First-principles data

am-InGaZnO4, In atom (with a share of the trapped electrons; neighbours O at 2.12, 2.14, 2.27 and 2.44 Å; nearest metal In at 2.81 Å; 1.73 Å from the defect) at an O vacancy (charge 0; the missing O was bonded to 2 In and 1 Zn; nearest metals In at 1.7 Å, In at 2.0 Å, Zn at 2.6 Å, Ga at 3.4 Å and Ga at 3.7 Å) by LAK on r²SCAN geometries (remark: such values missed their lab check, which had only other elements; a learned potential made the glass) → ¹¹⁵In NQCC (C_Q) -365 MHz, asymmetry parameter of the nuclear quadrupole interaction 0.29